{"compound": "arsenolite (arsenic trioxide)", "space_group": "Fd-3m", "method": "r2SCAN+rVV10", "nearest-neighbour As–O distance [Å]": 1.80}
{"compound": "Ta-Nb-Rh compound Ta5Nb4Rh", "space_group": "P4/mmm", "method": "DFT (r2SCAN)", "nearest-neighbour Ta–Rh distance [Å]": 2.79, "nearest-neighbour Ta–Nb distance [Å]": 2.83}
{"compound": "Zr-Co-Pd compound Zr4CoPd", "space_group": "P4/mcc", "method": "DFT (r2SCAN)", "nearest-neighbour Zr–Co distance [Å]": 2.69, "distance between nearest palladium atoms [Å]": 2.73}
{"compound": "rubidium zinc fluoride (Rb2ZnF5)", "space_group": "P4/mmm", "method": "DFT (r2SCAN)", "nearest-neighbour Zn–F distance [Å]": 1.88, "nearest-neighbour Rb–F distance [Å]": 2.95}
{"compound": "Hf-Fe-Zn compound Hf6FeZn5", "space_group": "Immm", "method": "DFT (r2SCAN)", "nearest-neighbour Hf–Fe distance [Å]": 2.77, "nearest-neighbour Hf–Zn distance [Å]": 2.80}
{"compound": "Ag2GaTeSe4", "space_group": "P1", "method": "r2SCAN+rVV10", "nearest-neighbour Ga–Se distance [Å]": 2.40, "nearest-neighbour Ag–Se distance [Å]": 2.55, "nearest-neighbour Te–Se distance [Å]": 2.60}
{"compound": "CuSiF6·4H2O", "space_group": "P21/c", "method": "r2SCAN+rVV10", "nearest-neighbour H–O distance [Å]": 0.98, "nearest-neighbour Si–F distance [Å]": 1.67, "nearest-neighbour H–F distance [Å]": 1.69, "nearest-neighbour Cu–O distance [Å]": 1.95}
{"compound": "Y-Co-Zn compound Y3Co3Zn", "space_group": "Cmcm", "method": "DFT (r2SCAN)", "distance between nearest cobalt atoms [Å]": 2.30, "nearest-neighbour Co–Zn distance [Å]": 2.51, "nearest-neighbour Y–Co distance [Å]": 2.83}
{"compound": "Ir-Sn compound Ir2Sn3", "space_group": "C2/c", "method": "DFT (r2SCAN)", "nearest-neighbour Ir–Sn distance [Å]": 2.61}
{"compound": "Y-Pd-Ag compound YPd4Ag", "space_group": "F-43m", "method": "DFT (r2SCAN)", "distance between nearest palladium atoms [Å]": 2.64, "nearest-neighbour Pd–Ag distance [Å]": 3.10, "nearest-neighbour Y–Pd distance [Å]": 3.10}
{"compound": "Y-Rh-Cu-Zn compound Y4RhCu2Zn", "space_group": "R-3m", "method": "DFT (r2SCAN)", "nearest-neighbour Y–Rh distance [Å]": 2.91, "nearest-neighbour Y–Cu distance [Å]": 2.95, "nearest-neighbour Y–Zn distance [Å]": 3.04}
{"compound": "K2Ce3S6", "space_group": "C2/m", "method": "r2SCAN+rVV10", "nearest-neighbour Ce–S distance [Å]": 2.79, "nearest-neighbour K–S distance [Å]": 3.23}
{"compound": "yttrium aluminum antimonide (Y5Al2Sb)", "space_group": "I4/mcm", "method": "DFT (r2SCAN)", "distance between nearest aluminum atoms [Å]": 2.85, "nearest-neighbour Y–Al distance [Å]": 3.07, "nearest-neighbour Y–Sb distance [Å]": 3.31}
{"compound": "Y2CuIn", "space_group": "Fm-3m", "method": "DFT (r2SCAN)", "nearest-neighbour Y–Cu distance [Å]": 3.15, "nearest-neighbour Y–In distance [Å]": 3.15}
{"compound": "RbK3Cl4", "space_group": "Pm-3m", "method": "r2SCAN+rVV10", "nearest-neighbour K–Cl distance [Å]": 3.16, "nearest-neighbour Rb–Cl distance [Å]": 3.16}
{"compound": "Cr-Ir compound Cr5Ir", "space_group": "Cmmm", "method": "DFT (r2SCAN)", "distance between nearest chromium atoms [Å]": 2.56, "nearest-neighbour Cr–Ir distance [Å]": 2.60}
{"compound": "LaNiRhP2", "space_group": "P4/nmm", "method": "DFT (r2SCAN)", "nearest-neighbour Rh–P distance [Å]": 2.34, "nearest-neighbour Ni–P distance [Å]": 2.39, "nearest-neighbour La–Ni distance [Å]": 3.11}
{"compound": "Ni-Rh compound Ni2Rh", "space_group": "C2/c", "method": "DFT (r2SCAN)", "distance between nearest nickel atoms [Å]": 2.52, "nearest-neighbour Ni–Rh distance [Å]": 2.52}
{"compound": "La3CuO2S3", "space_group": "Pnma", "method": "DFT (r2SCAN)", "nearest-neighbour Cu–S distance [Å]": 2.30, "nearest-neighbour La–O distance [Å]": 2.31}
{"compound": "yttrium nickel indium germanide (Y7Ni5In6Ge3)", "space_group": "P-6", "method": "DFT (r2SCAN)", "nearest-neighbour Ni–Ge distance [Å]": 2.36, "nearest-neighbour Ni–In distance [Å]": 2.65, "nearest-neighbour Y–Ni distance [Å]": 2.86, "nearest-neighbour Y–Ge distance [Å]": 2.98}
{"compound": "Sr-Mg-Zn-In compound SrMgZn2In2", "space_group": "P-3m1", "method": "DFT (r2SCAN)", "nearest-neighbour Zn–In distance [Å]": 2.68, "nearest-neighbour Mg–Zn distance [Å]": 3.09, "nearest-neighbour Sr–In distance [Å]": 3.47}
{"compound": "Ca2Pt3GeSi4", "space_group": "P-4m2", "method": "DFT (r2SCAN)", "nearest-neighbour Pt–Si distance [Å]": 2.38, "nearest-neighbour Ge–Si distance [Å]": 2.53, "nearest-neighbour Ca–Si distance [Å]": 3.18}
{"compound": "NaBaAgSnSe4", "space_group": "I-4", "method": "r2SCAN+rVV10", "nearest-neighbour Sn–Se distance [Å]": 2.53, "nearest-neighbour Ag–Se distance [Å]": 2.68, "nearest-neighbour Na–Se distance [Å]": 2.84, "nearest-neighbour Ba–Se distance [Å]": 3.44}
{"compound": "calcium platinum arsenide (CaPtAs2)", "space_group": "P2/m", "method": "DFT (r2SCAN)", "nearest-neighbour Pt–As distance [Å]": 2.49, "nearest-neighbour Ca–As distance [Å]": 2.94}